DFT results

| Compound | Case | Theory | Total net spin on copper atoms [electrons] | Total net spin on oxygen atoms [electrons] | Total net spin on sulfur atoms [electrons] | Total net spin on zinc atoms [electrons] |
|---|---|---|---|---|---|---|
| wurtzite ZnO | sulfur–copper complex (S(O)–Cu(Zn)), defect charge +2, electron spin 1/2, point symmetry ~C1 | PBEsol on HSE06 geometries | 0.37 | 0.33 | 0.22 | 0.08 |